At the RPBE//rev-vdW-DF2 level, breakdown of CHNC already adsorbed on molybdenum (111) into HCN* and adsorbed C shows a reaction barrier measured from the adsorbed reactant of 1.06 eV.
According to rev-vdW-DF2, CH<sub>3</sub>C(CH)CHC(C)CH<sub>2</sub>(a) → CH<sub>3</sub>C(C)CHC(C)CH<sub>2</sub>(a) + H(a) on the Ru(10-15) facet (remark: this method missed its lab check) has a reaction barrier measured from the adsorbed reactant of 0.59 eV.
According to optB88-vdW//rev-vdW-DF2, the reaction Ir(hfac)* → Ir* + hfac* on Ir(111) (hfac: hexafluoroacetylacetonate) (remark: the same calculation in rev-vdW-DF2 missed its lab check; the barrier may be too low, as DFT didn't follow the whole path; DFT didn't follow the whole path) has a reaction barrier measured from the adsorbed reactant of 1.27 eV.
According to optB88-vdW//rev-vdW-DF2, the reaction Rh(CH2CHCHCH2)(Cp)* → Rh(cyclo[CCHCHCHCH])(CH2CHCHCH2)* + H* on Rh(211) (remark: the same calculation in rev-vdW-DF2 missed its lab check) has a reaction barrier measured from the adsorbed reactant of 0.61 eV and an energy of the activated complex relative to the reactant in the gas phase of -3.18 eV.